Calculations on the recoil ejection of AlBr from the surface of surface obtained by adding 2.2 Br atoms per nm² to bare Al(110) (single trajectory, recoil energy 2.786 eV, whole AlBr group kicked along the outward surface normal, 7 Al–Al bonds to the surface, group's Al atom 2.31 Å below the topmost atom, 0.90 nm² cell, 0 K) with r2SCAN molecular dynamics yield a greatest force pulling the AlBr back of 1.32 eV/Å, a rise of the AlBr at the greatest force of 1.04 Å, an angle of its flight from the normal (as the AlBr comes clear) of 13 degrees, a kinetic energy of its lateral motion (as the AlBr comes clear) of 0.01 eV, a kinetic energy of its rotation and vibration (as the AlBr comes clear) of 0.03 eV and a kinetic energy of the slab (as the AlBr comes clear) of 0.15 eV.